Calculated properties

Q: What does DFT (PBEsol) give for the Sn2Ge3SeTe4(010) surface in Cm (film 6.3 angstroms in thickness) (remark: doubtful: the k-mesh, or the interpolation on it, may be too coarse)?
A: The ionization energy is 4.60 eV.

Task: estimate the DFT (PBE) result for the point defect Li_Hg in HgZnS2 in P3m1 (1 in every 9 substituted) (remark: doubtful).
Answer: total spin magnetic moment of the cell 0.000 μB and largest single-site spin moment (m_max) 0.000 μB

Task: estimate the PBE0@PBE result for the (010) surface of Si2N2O in Cmc21 (8.3 Å film).
Answer: computed energy band gap 5.23 eV

Task: estimate the DFT (PBE) result for the Ga3AlAs2Sb2(11-20) surface in P3m1 (film 10.5 angstroms in thickness).
Answer: electron affinity 3.95 eV

Task: estimate the MACE-MPA-0 (machine-learned potential) result for Al2ZnO4 spinel in Fd-3m.
Answer: formation energy -2.78 eV per atom
When Al2ZnO4 (Fd-3m) is measured, the formation enthalpy is -2071.1 kJ/mol (cubic, 298 K).

Task: estimate the DFT (PBEsol) result for the neutral point defect Vac_P in Si2P2S in Cmc21 (30-atom cell, μi = μi(pure element)).
Answer: ΔEf 2.40 eV

Task: estimate the r²SCAN+rVV10 result for the point defect S_Br (site 1 of 2) in Ru2Cl3Br3 in Amm2 (16.7% S doping) (remark: doubtful: the average over energy may be far from the value at the Fermi level itself, and can even change the other way).
Answer: mean density of states in a window of roughly ±0.4 eV centred on EF 0.619 states/eV per atom

Task: estimate the DFT-LDA result for a (11-20) film of CdS (about 8 Å thick, with Se for the outermost S).
Answer: computed direct band gap 1.645 eV

Q: What does DFT (PBEsol) give for Zr5Al2C3 in R-3m?
A: The formation energy is -0.77 eV per atom.

Q: What does DFT (r2SCAN) give for the neutral point defect Vac_Ga (site 5 of 5) in Ga5As3Sb2 in Cm (30-atom host supercell) (remark: doubtful)?
A: The total spin magnetic moment of the cell is 0.334 μB and the largest single-site spin moment (m_max) is 0.045 μB.

Q: What does rev-vdW-DF2 give for a two-dimensional structure of Cu2ReBr6 in R-3 (2L)?
A: The ionization energy is 5.73 eV.

Task: estimate the PET-OMAD-S (machine-learned potential) result for the In3Ga2P5(100) surface in I-4m2 (film 6.1 angstroms in thickness).
Answer: surface energy γ 0.78 J/m^2

Task: estimate the PBE+U result for InCu3O2 in R-3m.
Answer: mean density of states in a window of roughly ±0.2 eV centred on EF 0.070 states/eV per atom

Task: estimate the vdW-DF-cx result for Ir2RhAl3 in P-3m1 (remark: doubtful: it includes the strain energy of another functional's geometry).
Answer: formation energy -1.00 eV per atom

Task: estimate the DFT (PBEsol) result for diamond-cubic germanium in Fd-3m.
Answer: mean density of states in a window of roughly ±0.4 eV centred on EF 0.041 states/eV per atom and highest Γ-point phonon frequency of the simulation cell 284.5 cm^-1

Q: What does PBE+D3(BJ) give for the neutral point defect Vac_S (site 1 of 2) in Sr2SeS in P4/nmm (32-atom cell, μi = μi(pure element)) (remark: doubtful: it includes the strain energy of another functional's geometry)?
A: The ΔEf is 5.66 eV.

Task: estimate the DFT (PBEsol) result for the indium(111) surface in Im-3m (film 7.7 angstroms in thickness) (remark: doubtful: it includes the strain energy of another functional's geometry).
Answer: surface energy γ 0.44 J/m^2
Measurements on In (phase not stated) find a mean surface energy of 0.674 J/m² (high temperature, printed temperature unit doubtful).

Task: estimate the PBE+rVV10L result for a neutral S vacancy (site 2 of 3) in Mo2S3Se in Pmn21 (24-atom cell, from the pure elements) (remark: doubtful: it includes the strain energy of another functional's geometry).
Answer: ΔEf 3.06 eV

Q: What does MACE-MPA-0 (machine-learned potential) give for the neutral point defect Pd_As (5-fold site) in SrPd2As2 in P4/nmm (30-atom cell, μi = μi(pure element))?
A: The ΔEf is 1.23 eV.

Task: estimate the DFT (PBEsol) result for a neutral Ce vacancy in CeNiAs in P63/mmc (24-atom cell, from the pure elements).
Answer: ΔEf 3.63 eV

Q: What does r²SCAN+rVV10 give for the WMoSi4(010) surface in Cmmm (film 15.6 angstroms in thickness)?
A: The vacuum work function is 4.65 eV.

Q: What does DFT (r2SCAN) give for the point defect Zn_Ga (site 3 of 3) in Ga3Al3N5As in Cm (16.7% Zn doping) (remark: doubtful)?
A: The mean density of states in a window of roughly ±0.4 eV centred on EF is 0.022 states/eV per atom.

Q: What does DFT (PBE) give for the (100) surface of BiCuSeO in P4/nmm (5.9 Å film)?
A: The surface energy γ is 0.46 J/m^2.

Task: estimate the DFT (r2SCAN) result for the neutral point defect Ga_P in Ga5P2As3 in Cm (30-atom host supercell).
Answer: avg. 1NN radial relaxation around the defect (+ outward, − inward) 0.044 Å and largest host-atom relaxation distance 0.094 Å